Calculated properties

rock-salt ScN [Fm-3m]; PBE; G$_{H}$: 155.0 GPa; aggregate Young's modulus Y (VRH): 369.1 GPa; single-crystal elastic constant C11: 386.7 GPa; single-crystal elastic constant C12: 104.9 GPa; single-crystal elastic constant C44: 165.2 GPa; Hill-averaged Poisson ratio: 0.191
PbTaO3 [Pm-3m]; MACE-MPA-0 (machine-learned potential); G$_{H}$: 60.93 GPa; aggregate Young's modulus Y (VRH): 164.3 GPa; single-crystal elastic constant C11: 295.5 GPa; single-crystal elastic constant C12: 123.2 GPa; single-crystal elastic constant C44: 48.20 GPa; Hill-averaged Poisson ratio: 0.348
Fe2PtNi [R3m]; EAM (force field); G$_{H}$: 43.85 GPa; aggregate Young's modulus Y (VRH): 120.0 GPa; single-crystal elastic constant C11: 246.2 GPa; single-crystal elastic constant C12: 126.0 GPa; single-crystal elastic constant C13: 91.43 GPa; single-crystal elastic constant C33: 254.4 GPa
InGaAlP$_{3}$ [P3m1, No. 156], on the lattice of InGaAlAs3; PBEsol; G$_{H}$: 38.44 GPa; aggregate Young's modulus Y (VRH): 89.81 GPa; single-crystal elastic constant C11: 99.79 GPa; single-crystal elastic constant C12: 19.69 GPa; single-crystal elastic constant C13: 13.83 GPa
lithium arsenide [Pm$\bar{3}$m, No. 221]; PET-OMAD-S (machine-learned potential); G$_{H}$: 12.11 GPa; aggregate Young's modulus Y (VRH): 33.17 GPa; single-crystal elastic constant C11: 53.52 GPa; single-crystal elastic constant C12: 37.02 GPa; single-crystal elastic constant C44: 15.65 GPa; Hill-averaged Poisson ratio: 0.370
RuSi$_{2}$ [Fm$\bar{3}$m, No. 225]; PET-OMat-S (machine-learned potential) (remark: doubtful: the cell is unstable against strain in DFT); G$_{H}$: 43.75 GPa; aggregate Young's modulus Y (VRH): 120.8 GPa; single-crystal elastic constant C11: 214.8 GPa; single-crystal elastic constant C12: 145.2 GPa; single-crystal elastic constant C44: 51.01 GPa
Ga3As2Sb [I-4m2]; PET-MAD-S 1.6 (machine-learned potential); G$_{H}$: 37.29 GPa; aggregate Young's modulus Y (VRH): 92.18 GPa; single-crystal elastic constant C11: 114.2 GPa; single-crystal elastic constant C12: 19.76 GPa; single-crystal elastic constant C13: 40.84 GPa; single-crystal elastic constant C33: 92.41 GPa
Sc2GaAlO6 [R3]; MACE-MPA-0 (machine-learned potential); G$_{H}$: 84.43 GPa; aggregate Young's modulus Y (VRH): 220.1 GPa; single-crystal elastic constant C11: 322.0 GPa; single-crystal elastic constant C12: 149.7 GPa; single-crystal elastic constant C13: 110.4 GPa; single-crystal elastic constant C33: 300.7 GPa
Sc3GaN4 [P4/mmm], on the lattice of Sc3InN4; PBE; G$_{H}$: 113.0 GPa; aggregate Young's modulus Y (VRH): 269.4 GPa; single-crystal elastic constant C11: 336.4 GPa; single-crystal elastic constant C12: 15.66 GPa; single-crystal elastic constant C13: 97.25 GPa
ordered Sc$_{0.5}$In$_{0.5}$N [P4/mmm, No. 123]; LDA; G$_{H}$: 127.6 GPa; aggregate Young's modulus Y (VRH): 318.0 GPa; single-crystal elastic constant C11: 405.2 GPa; single-crystal elastic constant C12: 96.14 GPa; single-crystal elastic constant C13: 135.2 GPa
Mg4TeSe3 [P-43m]; PET-OMat-S (machine-learned potential); G$_{H}$: 14.26 GPa; aggregate Young's modulus Y (VRH): 38.40 GPa; single-crystal elastic constant C11: 53.21 GPa; single-crystal elastic constant C12: 35.75 GPa; single-crystal elastic constant C44: 19.82 GPa
Mg2PbSnS4 [Cmmm]; PET-OMAD-S (machine-learned potential); G$_{H}$: 28.28 GPa; aggregate Young's modulus Y (VRH): 73.87 GPa; Hill-averaged Poisson ratio: 0.306; polycrystalline longitudinal sound velocity: 4.569 km s⁻¹; v$_{t}$ (polycrystal): 2.416 km s⁻¹; elastic-constant Debye temperature T$_{D}$: 289.0 K